Computed values

crystal	space group	functional	remark	magnetic moment [μB per atom]
hexagonal SrPtIn6	P-6m2	r2SCAN+rVV10	-	0.0
cubic MnNi6As	Fm-3m	r2SCAN	-	0.9
orthorhombic HfSn15O32	Fmmm	r2SCANh	-	0.0
Ba3Fe2O6	R-3	r2SCAN+U	-	0.0
triclinic Ca12(SeO)(O2)5F12	P1	r2SCAN	-	0.0
cubic TaCu3	Pm-3m	r2SCAN	-	0.0
rhombohedral Ba4NiRe2O12	R3m	r2SCAN	the magnetic order is undecided	0.1
Cs2ZrO3	Cmcm	r2SCAN+rVV10	-	0.0
hexagonal Ho6CoSb2	P-62m	r2SCAN	4f moments left out	0.4
cubic Ni7Ge	Fm-3m	r2SCAN	-	0.5
orthorhombic NaGaSe2	Pna21	r2SCAN	-	0.0
trigonal KInBr3	P-3	r2SCAN+rVV10	-	0.0
hexagonal Ra3Ga5	P63/mmc	r2SCAN	-	0.0
CaLa2S4	I-42d	r2SCAN	-	0.0
cubic BaRh4Sb12	Im-3	r2SCAN+rVV10	-	0.0
rhombohedral SbAs	R3m	LDA	-	0.0